At the TPSS level, rhombohedral Pt<sub>2</sub>PdAs<sub>2</sub> [R-3m, No. 166] shows a density of states within about 0.2 eV of the Fermi level of 0.410 states/eV per atom.
According to r2SCAN meta-GGA, hexagonal Sn<sub>2</sub>AuIrMg<sub>4</sub> [P-6m2, No. 187] has a density of states within about 0.2 eV of the Fermi level of 0.224 states/eV per atom.
According to SCAN, hexagonal HfSi<sub>2</sub> [P6<sub>4</sub>22, No. 181] has a density of states within about 0.2 eV of the Fermi level of 0.338 states/eV per atom.
According to DFT-LDA, YPdAs [P63mc] has a density of states within about 0.2 eV of the Fermi level of 0.167 states/eV per atom.
According to HSE06 hybrid DFT, BaRhCoSb2 [I-4m2] has a density of states within about 0.2 eV of the Fermi level of 0.375 states/eV per atom, a spin polarisation near the Fermi level of 1.53 %, a shear modulus (Hill average) of 34.46 GPa, a Young's modulus (Hill average) of 86.39 GPa, an elastic constant C11 of 131.7 GPa and an elastic constant C12 of 31.29 GPa.
According to r²SCAN+rVV10, tetragonal NiPdGe [P4/nmm, No. 129] has a density of states within about 0.2 eV of the Fermi level of 0.158 states/eV per atom.
According to DFT-LDA, tetragonal AuNiRu<sub>4</sub> [P4/mmm, No. 123] has a density of states within about 0.2 eV of the Fermi level of 1.211 states/eV per atom and a largest spin moment on one atom of 0.000 μB.
At the SCAN level, monoclinic AgMgSe<sub>2</sub>O<sub>6</sub> [C2/m, No. 12] shows a density of states within about 0.2 eV of the Fermi level of 0.238 states/eV per atom.
According to DFT (PBEsol), orthorhombic GaSc<sub>2</sub>P [Cmcm, No. 63] (+1% biaxial strain parallel to (001), zero out-of-plane strain) has a density of states within about 0.2 eV of the Fermi level of 0.489 states/eV per atom, an energy relative to the unstrained cell of 2.400 meV/atom and a mean in-plane stress, positive in tension of 1.928 GPa.
According to HSE06 hybrid DFT, tetragonal Ti<sub>3</sub>TaC<sub>2</sub>N<sub>2</sub> [P4/mmm, No. 123] (lattice fixed to that of HfTi<sub>3</sub>C<sub>2</sub>N<sub>2</sub>) has a density of states within about 0.2 eV of the Fermi level of 0.297 states/eV per atom.
According to mBEEF, tetragonal CuLaBN [P4/nmm, No. 129] has a density of states within about 0.2 eV of the Fermi level of 0.416 states/eV per atom.
At the mBEEF level, monoclinic CoNiSi<sub>2</sub> [P2<sub>1</sub>, No. 4] shows a density of states within about 0.2 eV of the Fermi level of 0.386 states/eV per atom.